| formula | symmetry | functional | energy of formation [eV per atom] |
|---|---|---|---|
| NiCoZr$_{2}$ | Fm$\bar{3}$m | r2SCAN | -0.30 |